DFT results

BaAu₄In₆ [P6̄m2] by r2SCAN -> volume 23.5 Å³ per atom